Computed values

When Mo_Al in wurtzite AlN (No. 186) (charge +1, spin 1, about C3v symmetry, nucleus: Al with 4 N at 1.89 to 1.91 Å, 3.22 Å from the atom with the most spin, mean of 3 alike) is calculated with PBEsol on HSE06 geometries (remark: the isotropic part lacks core polarization), the a_iso(²⁷Al) is 9.04 MHz and the ²⁷Al dipolar hyperfine coupling b (A_∥ = a_iso + 2b) is 1.04 MHz.

We ran HSE06 hybrid DFT on the (Zn_Al + Va_O) complex in sapphire (Al2O3) (charge 0, spin 1/2, about C1 symmetry, nucleus: Al with 5 O at 1.80 to 1.96 Å, 3.33 Å from the atom with the most spin) (remark: the isotropic part lacks core polarization) and found that its a_iso(²⁷Al) is 30.9 MHz and its ²⁷Al dipolar hyperfine coupling b (A_∥ = a_iso + 2b) is 5.99 MHz.